PdSnS [P213] was studied in HSE06, where its calculated electronic band gap equals 0.35 eV. Mg8Hg3ZnSe12 [P1] was studied in HSEsol, where its calculated electronic band gap equals 2.34 eV. the Ca2LaTaO6(111) surface [Pc] was studied in r2SCAN, where its specific surface energy equals 1.21 J m⁻². Within the study of a defect (r²SCAN, against HSE06's band edges, with one trapped carrier's self-interaction removed), the Na_{Zn} defect in MgZnSi2As4 [I-4] is found to have a defect formation energy E_f (EF at midgap, most favorable chemical potentials) of 0.73 eV. Within HSE06, CaBi2O4 [C2/c] is found to have a magnetic moment per atom of 0.00 Bohr magnetons per atom. Within r2SCAN, the Pd3S4(211) surface [Fd-3m] is found to have a work function Φ of 5.30 eV. Cu7FeSn4Se4S8 [P1] was studied in r2SCAN, where its calculated electronic band gap equals 0.12 eV. Within HSE06, Cd2Ti3O8 [C2/m] is found to have a calculated electronic band gap of 4.18 eV. Ti3Ge2 [P4/mbm] was studied in PBEsol, where its mean E_vac for a set of vacancies equals 2.40 eV. Gd3Cu2ZnSb4 [I-42d] was studied in HSE06, where its calculated electronic band gap equals 0.00 eV. Ag4Bi2O5 [Pnna] was studied in the study of doping limits (r²SCAN, against HSE06's band edges), where its n-type doping limit (E_CBM − EF) equals 1.12 eV. Within r²SCAN+rVV10, the neutral V_{Te} defect in CdAlAsTe [R3m] is found to have a vacancy-induced Δμ_tot of 0.00 μ_B. Within r2SCAN, Tb3NbO7 [C2221] (remark: 4f moments left out) is found to have a magnetic moment per atom of 0.00 Bohr magnetons per atom. MgZn2BeO4 [I-42m] was studied in HSE06, where its heat of formation equals -2.11 eV atom⁻¹. Within RPBE, the CuIn(100) surface [Pnma] is found to have a specific surface energy of 0.50 J m⁻². The (100) surface of Sc5Ga3 [I4/mcm] was studied in r²SCAN+rVV10, where its specific surface energy equals 1.62 J m⁻². Within r2SCAN, the Ca3Au2Bi2(041) surface [Cmmm] is found to have a work function Φ of 3.44 eV. V3Cr4 [R3m] was studied in r2SCAN, where its Wulff shape elongation equals 1.02, its flatness of the equilibrium crystal shape equals 1, its percentage of total facet area from the dominant form in the equilibrium morphology equals 36 %, its weighted surface energy of the Wulff shape equals 2.711 J m⁻², its formation energy of a 5-nanometer particle equals 0.303 eV atom⁻¹ and its particle sphericity from the Wulff construction equals 0.96. the Hf2Ni3Si(10-17) surface [R-3m] (nonmagnetic calculation) was studied in r2SCAN, where its specific surface energy equals 2.33 J m⁻². BaSiN2 [Cmce] (gap: HSE06, wavelength: 589, thickness: 500) was studied in an independent-particle absorption spectrum (r²SCAN, shifted to HSE06's gap), where its calculated optical absorption edge minus bandgap equals 0.34 eV, its refractive index at 589 nm equals 2.22 and its refractive-index anisotropy at 589 nm equals 0.028. Mg2Pd2Si [Immm] was studied in r2SCAN, where its volume equals 17.0 Å^3/atom. the Hf2Zr2N3(001) surface [C2/m] was studied in r2SCAN, where its specific surface energy equals 2.04 J m⁻². Within r2SCAN, Pd3Sn4 [C2/m] is found to have a heat of formation of -0.42 eV atom⁻¹. Al15Si8SbSe8 [C2] was studied in HSE06 with spin-orbit coupling, where its bandgap calculated using HSE06 with SOC equals 1.28 eV, its valence-band-edge spin splitting calculated with HSE06 equals 24 meV, its HSE06 spin splitting at the conduction band minimum equals 1 meV, its valley splitting Δv of the valence band edge at the HSE06 level equals 0.000 meV and its direct–fundamental bandgap difference ΔEg in HSE06 with SOC equals 0.28 eV. Within HSE06, Li2Ga2GeS6 [Fdd2] is found to have a calculated direct gap Eg^dir of 3.78 eV and a calculated Eg^SOC of 3.72 eV. In the lab, it shows a band gap of 3.72 eV (orthorhombic, 80 K) and a band gap of 3.65 eV. Ti3VC4 [Cmmm] was studied in r2SCAN (remark: 100% if the elements aren't told apart), where its percentage of total facet area from the dominant form in the equilibrium morphology equals 67.7 %. Within r2SCAN, the Sc2Ge(101) surface [Pnma] is found to have a specific surface energy of 1.32 J m⁻². Within r²SCAN+rVV10, the Pd20Sb7(12-32) surface [R-3] is found to have a specific surface energy of 1.54 J m⁻². Within r2SCAN, Au4Tl3Sn4 [Immm] is found to have a magnetic moment per atom of 0.00 Bohr magnetons per atom. Ta4SiTe4 [Pbam] was studied in r2SCAN, where its density equals 8.35 g/cc, its ΔE vs. competing phases equals -101 meV per atom, its E_coh per atom equals 5.66 eV atom⁻¹ and its N(EF) equals 0.05 per eV per atom. Within HSE06, La36W5SbO72 [P-1] is found to have a calculated electronic band gap of 0.00 eV. CsBeP [P4/nmm] was studied in r2SCAN, where its density equals 2.96 g/cc, its ΔE vs. competing phases equals 156 meV per atom, its E_coh per atom equals 3.07 eV atom⁻¹ and its N(EF) equals 0.31 per eV per atom.